First-principles data

At the HSE06 level, Sb substituting for Pd in PdNiGe [P4/nmm] (1 in 8) shows a substitution energy of 3.66 eV.